Compound	Case	Method	Remark	Theoretical gap between the doped cell's filled and empty bands (at the sampled k-points) [eV]
N-site-doped GaN (P63mc, [F]/([F]+[N]) = 6.25%, N_F = 2.7×10²¹ cm⁻³)	periodic array of neutral dopants, at the undoped r2SCAN lattice, site symmetry m, no spin-orbit coupling	HSE06 on r2SCAN geometries	not checked against measurements; another form is close in energy, and other methods may prefer it	1.775
O-doped 2H-MoS2 (P63/mmc) with 2.08% of S sites substituted (7.7×10²⁰ cm⁻³)	bulk layered crystal, periodic array of neutral dopants, at the undoped r2SCAN+rVV10 lattice, no spin-orbit coupling	HSE06 on r2SCAN+rVV10 geometries	not checked against measurements; other states lie between the host-like edges	1.369